{"formula": "Ba2Bi2O5", "sg": "Pnma", "xc": "DFT-PBEsol", "V/N [Å3/atom]": 21}
{"formula": "Ta3NbC2N2", "sg": "P-6m2", "xc": "DFT-PBEsol", "bulk elastic modulus [GPa]": 325}
{"formula": "Sc2SbSe", "sg": "C2/m, monoclinic", "xc": "DFT-PBEsol", "bulk elastic modulus [GPa]": 79}
{"formula": "Sr6NbO8", "sg": "I4/mmm, tetragonal", "case": "N_O defect (6-fold site), 1 of 16 replaced", "xc": "DFT-PBEsol", "ΔE_sub [eV]": 3.2}
{"formula": "TiAlN2", "sg": "R-3m", "case": "(11-20) surface, 7.2 Å film", "xc": "DFT (r2SCAN)", "work function [eV]": 3.7}
{"formula": "GaAlAs2", "sg": "P3m1", "case": "Sn substituting for Ga (site 1 of 3), 1 in 12", "xc": "hybrid DFT (HSE06)", "remark": "doubtful: it includes the strain energy of another functional's geometry", "ΔE_sub [eV]": 1.8}
{"formula": "MoCrAsP3", "sg": "Cm, monoclinic", "xc": "DFT-PBEsol", "V/N [Å3/atom]": 14}
{"formula": "MnCoO4", "sg": "Imma", "xc": "DFT-PBEsol", "V/N [Å3/atom]": 10}
{"formula": "PdAg3", "sg": "Pmmn", "case": "(100) surface, 9.3 Å film", "xc": "hybrid DFT (HSE06)", "remark": "doubtful: it includes the strain energy of another functional's geometry", "surface energy [J m⁻²]": 0.9}
{"formula": "NbSe3", "sg": "P2_1/m, monoclinic", "xc": "PBEsol+DMFT", "maximum PM-phase persistent d-shell moment [Bohr magnetons]": 0.113, "largest instantaneous d-electron local moment [Bohr magnetons]": 1.680, "quasiparticle mass renormalisation": 1.085}
{"formula": "(100) ordered AlP0.6Sb0.4 surface", "sg": "Imm2, orthorhombic", "case": "6.1-Å-thick slab", "xc": "hybrid DFT (HSE06)", "calculated bandgap [eV]": 0.7}
{"formula": "n = 3 Ruddlesden–Popper Sr4Ti3O10", "case": "Br_O defect (site 1 of 4), 5% Br doping", "xc": "DFT (r2SCAN)", "remark": "doubtful: the moment doesn't fit the electron count, so bands are partly filled on this k-mesh", "total magnetic moment per cell [Bohr magnetons]": 0.750, "largest atomic spin magnetic moment [Bohr magnetons]": 0.114}
{"formula": "δ-AuSn", "sg": "P6_3/mmc, hexagonal", "case": "Cd_Au defect, 1 of 16 replaced", "xc": "hybrid DFT (HSE06)", "remark": "doubtful", "average DOS within approximately ±0.4 eV of the Fermi level [states/eV per atom]": 0.294}
{"formula": "Mo2Co3Pt4", "sg": "C2/m, monoclinic", "xc": "PET-OMat-S (machine-learned potential)", "E_f [eV/atom]": -0.2}
{"formula": "TaW3S2Se6", "sg": "P-6m2, hexagonal", "case": "S_Se^{0} defect (site 2 of 3), supercell of 48 atoms", "xc": "rVV10", "average DOS within approximately ±0.4 eV of the Fermi level [states/eV per atom]": 0.190}
{"formula": "WCrB", "sg": "Immm", "case": "neutral W-on-Cr antisite, 30-atom cell", "xc": "hybrid DFT (HSE06)", "average DOS within approximately ±0.4 eV of the Fermi level [states/eV per atom]": 0.371}